Pt$_{2}$PTe$_{2}$ [P6$_{3}$/mmc]; r2SCAN+rVV10; theoretical electronic band gap of a single layer: 0.00 eV